Computed values

HSE06//r2SCAN+rVV10 run on (0001) face of α-quartz (SiO₂), originally adsorbate-free and capped by Si-O-Si bridges, with 3.5 × 10¹⁴ O atoms/cm² each replaced by 2 Cl, reaction O(surface) + 2 HCl(g) → 2 Cl(surface) + H2O(g), 1.44 nm² cell (remark: not checked against measurements; a rebuilt layer, which a real surface needn't reach) finished: mean reaction energy (from zero up to this coverage) = 0.22 eV, mean reaction energy (from 2.8 per nm² up to this coverage) = -0.45 eV
rev-vdW-DF2//r2SCAN+rVV10 run on Si0.5Ge0.5(100)-(2×1), with one Cl on each dimer atom, after adsorbing 0.8 O per nm², reaction 1/2 O2(g) → O(surface), 1.23 nm² cell (remark: r2SCAN+rVV10 missed its lab check on metals; a rebuilt layer, which a real surface needn't reach; one random arrangement of the alloy) finished: mean reaction energy (from zero up to this coverage) = -3.51 eV